Calculated properties

Within r2SCAN, hexagonal AuLa3SiS7 (space group No. 173) is found to have an electron density of states mass of 1.8 m_e, an effective density of conduction states at 300 K of 6.1e+19 per cm³, a distance to the next conduction band of 0.43 eV, a hole mass of 0.87 m_e, a hole density of states mass of 3.7 m_e and an effective density of valence states at 300 K of 1.8e+20 per cm³.

Within r2SCAN+rVV10, InSnSe3 (space group P-31m) is found to have an electron density of states mass of 0.13 m_e, an effective density of conduction states at 300 K of 1.1e+18 per cm³, a distance to the next conduction band of 0.83 eV, a hole mass of 1.0 m_e, a hole density of states mass of 5.0 m_e and an effective density of valence states at 300 K of 2.8e+20 per cm³.

monoclinic H2Cl6Se (space group No. 15) was studied in r2SCAN+rVV10, where its electron density of states mass equals 6.7 m_e, its effective density of conduction states at 300 K equals 4.4e+20 per cm³, its distance to the next conduction band equals 0.00 eV, its hole mass equals 3.7 m_e, its hole density of states mass equals 4.9 m_e and its effective density of valence states at 300 K equals 2.7e+20 per cm³.

Within r2SCAN+rVV10, triclinic C14H10N4O6S (space group No. 2) is found to have an electron density of states mass of 6.6 m_e, an effective density of conduction states at 300 K of 4.3e+20 per cm³, a distance to the next conduction band of 0.02 eV, a hole mass of 12 m_e, a hole density of states mass of 9.8 m_e and an effective density of valence states at 300 K of 7.7e+20 per cm³.

Within r2SCAN, orthorhombic InZnON (space group No. 26) is found to have an electron density of states mass of 0.087 m_e, an effective density of conduction states at 300 K of 6.4e+17 per cm³, a distance to the next conduction band of 3.58 eV, a hole mass of 1.7 m_e, a hole density of states mass of 3.5 m_e and an effective density of valence states at 300 K of 1.6e+20 per cm³.

Within r2SCAN+rVV10, monoclinic C9H19O4PSi (space group No. 4) is found to have an electron density of states mass of 8.9 m_e, an effective density of conduction states at 300 K of 6.6e+20 per cm³, a distance to the next conduction band of 0.00 eV, a hole mass of 13 m_e, a hole density of states mass of 8.2 m_e and an effective density of valence states at 300 K of 5.9e+20 per cm³.

cubic K6O9S2 (space group No. 225) was studied in r2SCAN, where its electron density of states mass equals 0.56 m_e, its effective density of conduction states at 300 K equals 1.1e+19 per cm³, its distance to the next conduction band equals 1.28 eV and its distance to the next valence band equals 0.00 eV.

triclinic Cs2B4O5(OH)4·H2O (space group No. 2) was studied in r2SCAN, where its electron density of states mass equals 0.56 m_e, its effective density of conduction states at 300 K equals 1e+19 per cm³, its distance to the next conduction band equals 1.20 eV, its hole mass equals 36 m_e, its hole density of states mass equals 14 m_e and its effective density of valence states at 300 K equals 1.3e+21 per cm³.

monoclinic PON (space group No. 9) was studied in r2SCAN, where its electron density of states mass equals 0.84 m_e, its effective density of conduction states at 300 K equals 1.9e+19 per cm³, its distance to the next conduction band equals 0.45 eV, its hole mass equals 2.6 m_e, its hole density of states mass equals 5.4 m_e and its effective density of valence states at 300 K equals 3.1e+20 per cm³.

orthorhombic MgBa2P2 (space group No. 36) was studied in r2SCAN+rVV10, where its electron density of states mass equals 0.55 m_e, its effective density of conduction states at 300 K equals 1e+19 per cm³, its distance to the next conduction band equals 0.67 eV, its hole mass equals 0.83 m_e, its hole density of states mass equals 0.86 m_e and its effective density of valence states at 300 K equals 2e+19 per cm³.

Within r2SCAN, hexagonal AlNiNd3S7 (space group No. 173) is found to have an electron density of states mass of 5.7 m_e, an effective density of conduction states at 300 K of 3.4e+20 per cm³, a distance to the next conduction band of its spin of 0.00 eV, a hole mass of 2.8 m_e, a hole density of states mass of 7.2 m_e and an effective density of valence states at 300 K of 4.8e+20 per cm³.

SrSiF6 (space group R-3m) was studied in r2SCAN, where its electron density of states mass equals 0.51 m_e, its effective density of conduction states at 300 K equals 9.2e+18 per cm³, its distance to the next conduction band equals 2.19 eV, its hole mass equals 3.0 m_e, its hole density of states mass equals 3.3 m_e and its effective density of valence states at 300 K equals 1.5e+20 per cm³.

Within r2SCAN+rVV10, trigonal Np2H2IBr3 (space group No. 156) is found to have an electron density of states mass of 16 m_e, an effective density of conduction states at 300 K of 1.6e+21 per cm³, a distance to the next conduction band of its spin of 0.00 eV, a distance to the conduction bottom of the other spin of 0.00 eV, a hole density of states mass of 20 m_e and an effective density of valence states at 300 K of 2.2e+21 per cm³.

BaRuPoO6 (space group P312) was studied in r2SCAN, where its electron density of states mass equals 14 m_e, its effective density of conduction states at 300 K equals 1.3e+21 per cm³, its distance to the next conduction band of its spin equals 0.00 eV, its hole mass equals 2.2 m_e, its hole density of states mass equals 4.2 m_e and its effective density of valence states at 300 K equals 2.2e+20 per cm³.

Within r2SCAN+U, CaCrF5 (space group C2/c) is found to have an electron density of states mass of 6.9 m_e, an effective density of conduction states at 300 K of 4.6e+20 per cm³, a distance to the next conduction band of its spin of 0.76 eV, a hole mass of 22 m_e, a hole density of states mass of 18 m_e and an effective density of valence states at 300 K of 1.9e+21 per cm³.

Within r2SCAN+rVV10, monoclinic C10H7BrN2 (space group No. 14) is found to have an electron density of states mass of 2.8 m_e, an effective density of conduction states at 300 K of 1.1e+20 per cm³, a distance to the next conduction band of 0.02 eV, a hole mass of 20 m_e, a hole density of states mass of 13 m_e and an effective density of valence states at 300 K of 1.1e+21 per cm³.

orthorhombic AgYO2 (space group No. 62) was studied in r2SCAN, where its electron density of states mass equals 0.90 m_e, its effective density of conduction states at 300 K equals 2.2e+19 per cm³, its distance to the next conduction band equals 0.36 eV, its hole mass equals 1.3 m_e, its hole density of states mass equals 2.3 m_e and its effective density of valence states at 300 K equals 8.9e+19 per cm³.

cubic AgCeFr2Br6 (space group No. 225) was studied in r2SCAN+U, where its electron density of states mass equals 10 m_e, its effective density of conduction states at 300 K equals 8.5e+20 per cm³, its distance to the next conduction band of its spin equals 0.00 eV, its distance to the conduction bottom of the other spin equals 0.89 eV, its hole density of states mass equals 22 m_e and its effective density of valence states at 300 K equals 2.5e+21 per cm³.

Within r2SCAN, tetragonal Pu3YK4O12 (space group No. 139) is found to have an electron density of states mass of 5.3 m_e, an effective density of conduction states at 300 K of 3.1e+20 per cm³, a distance to the next conduction band of its spin of 0.02 eV, a distance to the conduction bottom of the other spin of 0.17 eV, a hole mass of 4.0 m_e and a hole density of states mass of 5.9 m_e.

triclinic CoRaP2O7 (space group No. 2) was studied in r2SCAN+U, where its electron density of states mass equals 23 m_e, its effective density of conduction states at 300 K equals 2.8e+21 per cm³, its distance to the next conduction band of its spin equals 0.06 eV, its hole density of states mass equals 16 m_e, its effective density of valence states at 300 K equals 1.6e+21 per cm³ and its distance to the next valence band of its spin equals 0.07 eV.

Ba2Ni(BO3)2 (space group C2/m) was studied in r2SCAN+U, where its electron density of states mass equals 5.6 m_e, its effective density of conduction states at 300 K equals 3.3e+20 per cm³, its distance to the next conduction band of its spin equals 0.20 eV, its hole mass equals 2.1 m_e, its hole density of states mass equals 2.4 m_e and its effective density of valence states at 300 K equals 9.5e+19 per cm³.

orthorhombic VCuO4 (space group No. 74) was studied in r2SCAN+rVV10, where its electron density of states mass equals 10 m_e, its effective density of conduction states at 300 K equals 8.5e+20 per cm³, its distance to the next conduction band equals 0.39 eV, its hole mass equals 1.9 m_e, its hole density of states mass equals 3.1 m_e and its effective density of valence states at 300 K equals 1.4e+20 per cm³.

Within r2SCAN, monoclinic EuNaBO3 (space group No. 12) is found to have an electron density of states mass of 0.40 m_e, an effective density of conduction states at 300 K of 6.4e+18 per cm³, a distance to the next conduction band of its spin of 1.61 eV, a distance to the conduction bottom of the other spin of 0.40 eV, a hole mass of 18 m_e and a hole density of states mass of 14 m_e.

tetragonal CuAgCs2F6 (space group No. 139) was studied in r2SCAN, where its electron density of states mass equals 6.2 m_e, its effective density of conduction states at 300 K equals 3.8e+20 per cm³, its distance to the next conduction band of its spin equals 0.06 eV, its hole mass equals 1.4 m_e, its hole density of states mass equals 2.8 m_e and its effective density of valence states at 300 K equals 1.2e+20 per cm³.

Within r2SCAN+rVV10, orthorhombic CsAsH2 (space group No. 59) is found to have an electron density of states mass of 1.2 m_e, an effective density of conduction states at 300 K of 3.3e+19 per cm³, a distance to the next conduction band of 0.00 eV, a hole mass of 0.72 m_e, a hole density of states mass of 0.88 m_e and an effective density of valence states at 300 K of 2.1e+19 per cm³.

Within r2SCAN+rVV10, Cs4TlI5 (space group I4) is found to have an electron density of states mass of 4.6 m_e, an effective density of conduction states at 300 K of 2.5e+20 per cm³, a distance to the next conduction band of 0.55 eV, a hole mass of 2.7 m_e, a hole density of states mass of 6.5 m_e and an effective density of valence states at 300 K of 4.1e+20 per cm³.

Within r2SCAN+rVV10, triclinic C12H14ClN5O2S (space group No. 2) is found to have an electron density of states mass of 3.2 m_e, an effective density of conduction states at 300 K of 1.5e+20 per cm³, a distance to the next conduction band of 0.02 eV, a hole mass of 9.4 m_e, a hole density of states mass of 9.2 m_e and an effective density of valence states at 300 K of 7e+20 per cm³.

litidionite (CuNaKSi4O10) was studied in r2SCAN, where its electron density of states mass equals 7.5 m_e, its effective density of conduction states at 300 K equals 5.1e+20 per cm³, its distance to the next conduction band of its spin equals 0.00 eV, its distance to the conduction bottom of the other spin equals 1.96 eV, its hole mass equals 15 m_e and its hole density of states mass equals 7.5 m_e.

Within r2SCAN, Li6US6 (space group R-3m) is found to have an electron density of states mass of 31 m_e, an effective density of conduction states at 300 K of 4.3e+21 per cm³, a distance to the next conduction band of 0.29 eV, a hole mass of 0.99 m_e, a hole density of states mass of 0.98 m_e and an effective density of valence states at 300 K of 2.4e+19 per cm³.

ZrW4O12 (space group I4/mmm) was studied in r2SCAN+U, where its electron density of states mass equals 0.72 m_e, its effective density of conduction states at 300 K equals 1.5e+19 per cm³, its distance to the next conduction band of its spin equals 0.00 eV, its hole mass equals 3.4 m_e, its hole density of states mass equals 11 m_e and its effective density of valence states at 300 K equals 8.9e+20 per cm³.

Within r2SCAN+rVV10, Na2ZrCl6 (space group R-3) is found to have an electron density of states mass of 13 m_e, an effective density of conduction states at 300 K of 1.2e+21 per cm³, a distance to the next conduction band of 0.00 eV, a hole mass of 1.8 m_e, a hole density of states mass of 2.2 m_e and an effective density of valence states at 300 K of 8.3e+19 per cm³.

Within r2SCAN, rhombohedral Ir2Na3O6 (space group No. 148) is found to have an electron density of states mass of 5.1 m_e, an effective density of conduction states at 300 K of 2.9e+20 per cm³, a distance to the next conduction band of its spin of 0.00 eV, a distance to the conduction bottom of the other spin of 0.12 eV, a hole mass of 1.5 m_e and a hole density of states mass of 2.5 m_e.